{"formula": "LaO", "sg": "I-43m, no. 217", "xc": "DFT-r2SCAN", "computed band gap [eV]": 0.0, "lab value": "LaO (NaCl type, Fm-3m): band gap 0 eV (metallic, no gap)"}